DFT results

amorphous Nb68Ti14W11Si7 oxide was studied in r2SCAN+rVV10 (remark: a learned potential made the glass; the cells have voids), where its harmonic vibrational heat capacity per unit mass at 100 K equals 0.198 J/(g K), its harmonic vibrational heat capacity per unit mass at 150 K equals 0.297 J/(g K), its harmonic vibrational heat capacity per unit mass at 200 K equals 0.373 J/(g K), its harmonic vibrational heat capacity per unit mass at 250 K equals 0.432 J/(g K), its harmonic vibrational heat capacity per unit mass at 300 K equals 0.476 J/(g K) and its harmonic vibrational heat capacity per unit mass at 400 K equals 0.536 J/(g K).

amorphous Bi-doped Ta2O5 (20 cation % Bi) was studied in r2SCAN+rVV10 (remark: a learned potential made the glass), where its harmonic vibrational heat capacity per unit mass at 100 K equals 0.128 J/(g K), its harmonic vibrational heat capacity per unit mass at 150 K equals 0.182 J/(g K), its harmonic vibrational heat capacity per unit mass at 200 K equals 0.223 J/(g K), its harmonic vibrational heat capacity per unit mass at 250 K equals 0.254 J/(g K), its harmonic vibrational heat capacity per unit mass at 300 K equals 0.278 J/(g K) and its harmonic vibrational heat capacity per unit mass at 400 K equals 0.309 J/(g K).

Within r2SCAN+rVV10, amorphous Ge50Se38Te12 (remark: a learned potential made the glass) is found to have a harmonic vibrational heat capacity per unit mass at 100 K of 0.220 J/(g K), a harmonic vibrational heat capacity per unit mass at 150 K of 0.259 J/(g K), a harmonic vibrational heat capacity per unit mass at 200 K of 0.277 J/(g K), a harmonic vibrational heat capacity per unit mass at 250 K of 0.287 J/(g K), a harmonic vibrational heat capacity per unit mass at 300 K of 0.292 J/(g K) and a harmonic vibrational heat capacity per unit mass at 400 K of 0.298 J/(g K).

Within r2SCAN+rVV10, amorphous Al38.6Sc6.8O27.3N27.3 (remark: a learned potential made the glass) is found to have a harmonic vibrational heat capacity per unit mass at 500 K of 0.961 J/(g K) and a harmonic vibrational heat capacity per unit mass at 600 K of 1.01 J/(g K).

Within r2SCAN+rVV10, amorphous Hf-Zr-Y-Si-O (cation ratio Hf:Zr:Y:Si = 54:27:10:9) (remark: a learned potential made the glass) is found to have a harmonic vibrational heat capacity per unit mass at 500 K of 0.399 J/(g K) and a harmonic vibrational heat capacity per unit mass at 600 K of 0.413 J/(g K).

Within r2SCAN+rVV10, amorphous germanium-tellurium-selenium (7 at.% Ge, 31 at.% Te and 62 at.% Se) (remark: a learned potential made the glass) is found to have a harmonic vibrational heat capacity per unit mass at 500 K of 0.263 J/(g K) and a harmonic vibrational heat capacity per unit mass at 600 K of 0.264 J/(g K).

Within r2SCAN+rVV10, amorphous Zr34.1Sc5.1O31N29.8 (remark: a learned potential made the glass) is found to have a harmonic vibrational heat capacity per unit mass at 500 K of 0.525 J/(g K) and a harmonic vibrational heat capacity per unit mass at 600 K of 0.542 J/(g K).

amorphous boron-carbon-nitrogen (26 at.% B, 65 at.% C and 9 at.% N, 2.812 g/cm3) was studied in r2SCAN+rVV10 (remark: a learned potential made the glass), where its harmonic vibrational heat capacity per unit mass at 500 K equals 1.33 J/(g K) and its harmonic vibrational heat capacity per unit mass at 600 K equals 1.50 J/(g K).

amorphous Al23.6Ca16.1B7.6O32.7N20.1 was studied in r2SCAN+rVV10 (remark: a learned potential made the glass), where its harmonic vibrational heat capacity per unit mass at 100 K equals 0.276 J/(g K), its harmonic vibrational heat capacity per unit mass at 150 K equals 0.443 J/(g K), its harmonic vibrational heat capacity per unit mass at 200 K equals 0.579 J/(g K), its harmonic vibrational heat capacity per unit mass at 250 K equals 0.687 J/(g K), its harmonic vibrational heat capacity per unit mass at 300 K equals 0.772 J/(g K) and its harmonic vibrational heat capacity per unit mass at 400 K equals 0.889 J/(g K).

amorphous zirconium yttrium oxynitride (Zr0.54Y0.46O1.64N0.086) was studied in r2SCAN+rVV10 (remark: a learned potential made the glass), where its harmonic vibrational heat capacity per unit mass at 500 K equals 0.524 J/(g K) and its harmonic vibrational heat capacity per unit mass at 600 K equals 0.539 J/(g K).

Within r2SCAN+rVV10, amorphous Si52B36Sr12 oxide (remark: a learned potential made the glass) is found to have a harmonic vibrational heat capacity per unit mass at 500 K of 0.921 J/(g K) and a harmonic vibrational heat capacity per unit mass at 600 K of 0.986 J/(g K).

amorphous Zn46Ga32Sn22 oxide was studied in r2SCAN+rVV10 (remark: a learned potential made the glass), where its harmonic vibrational heat capacity per unit mass at 100 K equals 0.202 J/(g K), its harmonic vibrational heat capacity per unit mass at 150 K equals 0.294 J/(g K), its harmonic vibrational heat capacity per unit mass at 200 K equals 0.365 J/(g K), its harmonic vibrational heat capacity per unit mass at 250 K equals 0.417 J/(g K), its harmonic vibrational heat capacity per unit mass at 300 K equals 0.456 J/(g K) and its harmonic vibrational heat capacity per unit mass at 400 K equals 0.504 J/(g K).

Within r2SCAN+rVV10, amorphous ITZO (In:Zn:Sn = 78:13:9) (remark: a learned potential made the glass) is found to have a harmonic vibrational heat capacity per unit mass at 100 K of 0.169 J/(g K), a harmonic vibrational heat capacity per unit mass at 150 K of 0.245 J/(g K), a harmonic vibrational heat capacity per unit mass at 200 K of 0.302 J/(g K), a harmonic vibrational heat capacity per unit mass at 250 K of 0.343 J/(g K), a harmonic vibrational heat capacity per unit mass at 300 K of 0.372 J/(g K) and a harmonic vibrational heat capacity per unit mass at 400 K of 0.407 J/(g K).

amorphous Si-La-Hf-O (cation ratio Si:La:Hf = 50:30:20) was studied in r2SCAN+rVV10 (remark: a learned potential made the glass), where its harmonic vibrational heat capacity per unit mass at 100 K equals 0.175 J/(g K), its harmonic vibrational heat capacity per unit mass at 150 K equals 0.255 J/(g K), its harmonic vibrational heat capacity per unit mass at 200 K equals 0.318 J/(g K), its harmonic vibrational heat capacity per unit mass at 250 K equals 0.367 J/(g K), its harmonic vibrational heat capacity per unit mass at 300 K equals 0.406 J/(g K) and its harmonic vibrational heat capacity per unit mass at 400 K equals 0.461 J/(g K).

Within r2SCAN+rVV10, amorphous C81H19 at 3.125 g/cm³ (remark: a learned potential made the glass; the glass is under strong stress) is found to have a harmonic vibrational heat capacity per unit mass at 100 K of 0.0476 J/(g K), a harmonic vibrational heat capacity per unit mass at 150 K of 0.144 J/(g K), a harmonic vibrational heat capacity per unit mass at 200 K of 0.282 J/(g K), a harmonic vibrational heat capacity per unit mass at 250 K of 0.447 J/(g K), a harmonic vibrational heat capacity per unit mass at 300 K of 0.624 J/(g K) and a harmonic vibrational heat capacity per unit mass at 400 K of 0.967 J/(g K).

Within r2SCAN+rVV10, amorphous Ge28Si20Te30Se22 (remark: a learned potential made the glass) is found to have a harmonic vibrational heat capacity per unit mass at 100 K of 0.201 J/(g K), a harmonic vibrational heat capacity per unit mass at 150 K of 0.241 J/(g K), a harmonic vibrational heat capacity per unit mass at 200 K of 0.263 J/(g K), a harmonic vibrational heat capacity per unit mass at 250 K of 0.276 J/(g K), a harmonic vibrational heat capacity per unit mass at 300 K of 0.284 J/(g K) and a harmonic vibrational heat capacity per unit mass at 400 K of 0.293 J/(g K).